Tl$_{2}$MnSnTe$_{4}$ (thallium manganese tin telluride) (I$\bar{4}$2m), (001)-plane biaxial strain: -1% / GGA-PBEsol / computed energy gap 0.00 eV
TiNb$_{3}$SSe$_{7}$ (Pm) / r2SCAN+D3(BJ) / computed energy gap 0.00 eV
Mg$_{2}$AgCl$_{5}$ (magnesium silver chloride) (Cmcm) / r²SCAN / computed energy gap 3.56 eV
Mo$_{2}$AuSe$_{4}$ (molybdenum gold selenide) (Fd$\bar{3}$m), at the lattice parameters of Cr$_{2}$AuSe$_{4}$ / LDA / computed energy gap 0.00 eV
hematite (Fe$_{2}$O$_{3}$), [11$\bar{2}$0], [0001] shear strain component = +2.25% / HSE / computed energy gap 2.21 eV; vs observed: unstrained Fe2O3 (hematite, R-3c): band gap = 2.2 eV
intermetallic V$_{3}$Ru$_{2}$Fe$_{2}$ (C2/m), ferromagnetic alignment / HISS / computed energy gap 0.00 eV
ordered BeSn$_{0.5}$Si$_{0.5}$P$_{0.5}$As$_{1.5}$ (P1) / HSE / computed energy gap 1.36 eV
Li$_{4}$Co$_{7}$O$_{16}$ (lithium cobalt oxide) (P2$_{1}$) / HSE / computed energy gap 1.89 eV
MgTl$_{2}$Se$_{4}$ (magnesium thallium selenide) (P$\bar{4}$2m) / TPSSh / computed energy gap 0.94 eV
Te$_{3}$MoO$_{12}$ (Pmmm) / GGA-PBEsol / computed energy gap 0.00 eV
HfZr$_{2}$PdNi$_{3}$Sb$_{4}$ (Pm) / r²SCAN / computed energy gap 0.00 eV
C$_{5}$H$_{5}$N$_{3}$O (P$\bar{1}$) / HSE06+D3(BJ) / computed energy gap 3.77 eV
ordered Mg$_{0.125}$Cd$_{0.75}$Zn$_{0.125}$S (P$\bar{4}$2m), at 1 gigapascals / evGW0@r2SCAN / computed energy gap 2.71 eV
Ca$_{5}$Ga$_{2}$P$_{4}$ (calcium gallium phosphide) (Cmce), at 6 gigapascals / GGA-PBEsol / computed energy gap 0.00 eV
intermetallic Ru$_{4}$Au$_{5}$ (I4/mmm) / HSE / computed energy gap 0.00 eV
Na3SbO4 (I-43m) / HSE / computed energy gap 3.87 eV
intermetallic MgLaPd$_{4}$In$_{2}$ (R$\bar{3}$m) / HSE / computed energy gap 0.00 eV
MgTi2N (C2/m), on the lattice of MgZr2N / HSE / computed energy gap 0.00 eV
C6Cl4Te6Ru2 (C2/m), at 2 GPa / rVV10 / computed energy gap 0.85 eV
ordered Zn$_{0.6}$Hg$_{0.4}$Se$_{0.2}$Te$_{0.8}$ (R3m) / SCAN+rVV10 / computed energy gap 0.00 eV
VSn2PtSe8 (P3m1), -0.8% uniaxial strain along [0001] / PBEsol+DMFT / computed energy gap 0.00 eV
Sr2GaP2O8F2 (P21/c), +0.75% biaxial strain in the (001) plane / GGA-PBEsol / computed energy gap 0.00 eV
dimorphite (As$_{4}$S$_{3}$) (Pnma), at 2 gigapascals / r2SCAN+D4 / computed energy gap 1.93 eV
HfSi$_{3}$C$_{4}$ (Amm2), ordered Pm structure / GW (G₀W₀@r2SCAN) / computed energy gap 1.66 eV
intermetallic Ca$_{4}$Ni$_{4}$Cd (C2/m), at the lattice parameters of Ca$_{4}$Ni$_{4}$Ga / GGA-PBEsol / computed energy gap 0.00 eV
SnBrI (Pnma), +1% biaxial strain in the (001) plane / GW (G₀W₀@HSE06) / computed energy gap 3.60 eV
trigonal Pd2AuTe6 (P-31m, No. 162), -1.2% equibiaxial strain in (0001) / r2SCAN+rVV10 / computed energy gap 0.00 eV
Ag$_{3}$CuS$_{2}$ (silver copper sulfide) (I4$_{1}$/a), (001)-plane biaxial strain: +0.8% / HSE / computed energy gap 2.01 eV; vs observed: unstrained Ag3CuS2 (tetragonal, I41/amd): band gap = 1.05 eV (298 K, direct, approximate value)
Hg3Zn5S6Te2 (P3m1), +1% uniaxial strain along [0001] / HSE / computed energy gap 0.53 eV
orthorhombic Ta3ReS6Se2 (Imm2, No. 44), +3% equibiaxial strain in (010), other strain components zero / HISS / computed energy gap 0.00 eV
NiGeO$_{3}$ (R32), R32-ordered, unlike-pair fraction 88% / HSE (remark: not the ground state) / computed energy gap 2.68 eV
W$_{3}$Se$_{3}$S$_{2}$Te (Cm), [100], [010] shear strain component = +2.25% / GFN1-xTB (tight binding) (remark: doubtful: it relaxed to a cell whose proportions differ from the given one's by over 8%) / computed energy gap 0.55 eV